First-principles data

Crystal & Symmetry & System & Functional & Remark & Electron effective mass [m_e] \\
\hline
InGa$_{4}$P$_{5}$ & R3m & external pressure of 1.5 GPa & GGA-PBEsol & doubtful & 0.20 \\
ZrSi$_{2}$N$_{4}$ & P2$_{1}$/m & - & GGA-PBE & doubtful & 1.48 \\
LaCuNCl & R3m & - & revPBE & doubtful & 0.61 \\
Ba$_{2}$ZrSnO$_{6}$ & P4/mmm & uniaxial strain ε = +1.5% along [001] & GGA-PBEsol & - & 0.31 \\
GaAl$_{3}$N$_{4}$ & P3m1 & under biaxial strain of +1.5% in the (0001) plane & PW91 & - & 0.25 \\
Ag$_{2}$BiO$_{3}$ & Pc & +1.12% shear, axes [100] and [010] & r²SCAN & - & 1.82 \\
GaAl6P7 & Cm & -3% biaxial strain in the (010) plane, other dimensions held & r²SCAN & - & 0.32 \\
BiSbTe$_{3}$ & Pmc2$_{1}$ & - & PBE+D3(BJ) & - & 0.09 \\
Al3P2As & P3m1 & - & mBJ & - & 0.37 \\
RbKPb2Cl6 & P4/mmm & - & LDA & - & 0.22 \\
ScNbO$_{4}$ & P$\bar{4}$m2 & - & GGA-PBE & doubtful & 0.63 \\
ScZnAlO4 & R3m & -3% biaxial strain in the (0001) plane & GGA-PBEsol & - & 0.42 \\
InAlO$_{3}$ & - & 2D form, keeping the GaAlO$_{3}$ lattice & PBEsol+SOC & - & 0.55 \\
InSc$_{3}$O$_{6}$ & Pm & - & r²SCAN & - & 0.52 \\
Al$_{2}$AsSb & P3m1 & - & GGA-PBE & - & 0.13 \\
RbCaHfNbO$_{6}$ & F$\bar{4}$3m & keeping the KCaHfNbO$_{6}$ lattice & GGA-PBEsol & - & 0.49 \\